At the optB86b-vdW level, an R-type InSe bilayer shifted halfway from AbbA BccB to AbbA CaaC stacking (out-of-plane pressure of 8 GPa, stacking labeled bottom to top, anions in uppercase) (remark: not checked against measurements; sensitive to the choice of valence shells) shows an energy (enthalpy) relative to AbbA BccB stacking of 114.71 meV per unit cell and an interlayer spacing between the facing atomic planes of 2.487 Å.